compound; space group; system; theory; remark; ionisation energy by HSE06 at the most stable face [eV]; electron affinity by HSE06 [eV]
TlBiO2; C2/c; (010) surface; HSE06, as a correction to r²SCAN+rVV10; -; 4.90; 2.91
dimagnesium silicide (Mg2Si); No. 225; (111) slab; HSE06, as a correction to r²SCAN+rVV10; -; 3.34; 2.79
Cu2BeGeSe4; I-42m; (102) surface; HSE06, as a correction to r²SCAN+rVV10; -; 5.49; 4.61
tetragonal lead(II) tellurite(100) surface; -; -; HSE06, as a correction to r²SCAN+rVV10; -; 6.15; 2.39
BiSb3S6; P21/m; (10-1) surface; HSE06, as a correction to r²SCAN+rVV10; -; 5.16; 3.88
Ag2SiS3(001) surface; No. 14; -; HSE06, as a correction to r²SCAN+rVV10; -; 6.08; 3.56
aluminium tetraoxycarbide (Al4CO4); No. 36; (010) slab; HSE06, as a correction to r²SCAN+rVV10; -; 8.04; 2.85
Ag2Ga2TeSe3; C2; (11-1) surface; HSE06, as a correction to r²SCAN+rVV10; -; 5.79; 4.34
Li2PbGeS4; I-42m; (101) surface; HSE06, as a correction to r²SCAN+rVV10; -; 5.82; 2.77
Ba5Nb4O15; P-3m1; (0001) surface; HSE06, as a correction to r²SCAN+rVV10; -; 5.94; 1.82
Sc2TeSe2; Immm; (011) surface; HSE06, as a correction to r²SCAN+rVV10; -; 5.63; 4.56
ScInS3(001) surface; No. 141; -; HSE06, as a correction to r²SCAN+rVV10; -; 6.59; 4.10
Ag2HgSnSe2S2(100) surface; No. 5; -; HSE06, as a correction to r²SCAN+rVV10; -; 5.57; 4.80
Cu2InBSe4(101) surface; No. 82; -; HSE06, as a correction to r²SCAN+rVV10; -; 5.71; 3.78
KInSe2(110) surface; No. 140; -; HSE06, as a correction to r²SCAN+rVV10; about 2.3 eV more on a face of like energy; 4.06; 1.38
BaSb2O4(100) surface; No. 12; -; HSE06, as a correction to r²SCAN+rVV10; -; 5.98; 1.85